Computed values

We ran transition-state theory on ωB97M-V//r2SCAN+rVV10 on the reaction [C2H3O2]* + Ru(tmm)(CO)3 → [C2H3O2]Ru(tmm)(CO)2* + CO (Ru(tmm)(CO)3 = tricarbonyl(trimethylenemethane)ruthenium) at a full inhibitor layer of acetic acid (bound by AcOH + OH* → C2H3O2* + H2O; 5.4 per nm²), less one molecule per cell, on a-Al₂O₃ with a surface OH coverage of 7.2 per nm² (in-plane cell area 1.11 nm², pressure of the gas 10 Pa) (remark: not checked against measurements; one patch of a glass that a learned potential made; the reference layer relaxed to a lower form; the slab has a lower form; with estimated vibrations) and found that its activation energy from the local Arrhenius slope for gaseous product desorption at 250 °C is 0.26 eV and its log10[k_des(product) (s⁻¹)] at 250 °C is 12.6.
We ran transition-state theory on rev-vdW-DF2//r2SCAN+rVV10 on the reaction OH* + Si(OH)(OtBu)3 → C12H27O4Si* + H2O (Si(OH)(OtBu)3 = tris(tert-butoxy)(hydroxy)silane) on a-SiO₂ with a surface OH coverage of 4.1 per nm² (in-plane cell area 1.45 nm², pressure of the gas 10 Pa) (remark: not checked against measurements; one patch of a glass that a learned potential made; the slab has a lower form; with estimated vibrations) and found that its activation energy from the local Arrhenius slope for gaseous product desorption at 250 °C is 0.59 eV and its log10[k_des(product) (s⁻¹)] at 250 °C is 6.5.
When the reaction N-H* + SiHCl3 → N-SiHCl2* + HCl on amorphous Si₃N₄ with 4.3×10¹⁴ cm⁻² NH₂ and 4.3×10¹⁴ cm⁻² NH (in-plane cell area 1.16 nm², pressure of the gas 10 Pa) is calculated with transition-state theory on ωB97M-V//r2SCAN+rVV10 (remark: not checked against measurements; its edge-sharing tetrahedra may be unusually reactive; one patch of a glass that a learned potential made; the adsorbed by-product has given its proton to another atom; the slab has a lower form), the activation energy from the local Arrhenius slope for gaseous product desorption at 250 °C is 0.63 eV and the log10[k_des(product) (s⁻¹)] at 250 °C is 10.4.
We ran transition-state theory on optB88-vdW//r2SCAN+rVV10 on the reaction O-H* + HfI4 → O-HfI3* + HI at a full inhibitor layer of butanethiol (bound by BuSH + OH* → C4H9S* + H2O; 3.3 per nm²), less one molecule per cell, on a-HfO₂ with a surface OH coverage of 6.7 per nm² (in-plane cell area 1.19 nm², pressure of the gas 10 Pa) (remark: not checked against measurements; one patch of a glass that a learned potential made; the separated products may be too high; with estimated vibrations) and found that its activation energy from the local Arrhenius slope for gaseous product desorption at 250 °C is 0.48 eV and its log10[k_des(product) (s⁻¹)] at 250 °C is 10.9.